Simulation summary

PET-OMat-S (machine-learned potential) gives CdHgAsCl [P3m1] (pressure: 1.5 GPa) a mean atomic volume of 30.2 Å³/atom.